Computed values

At the r2SCAN level, tetragonal BiAlSeCl4 (space group I-4) shows a r2SCAN band gap without spin-orbit coupling of 2.97 eV.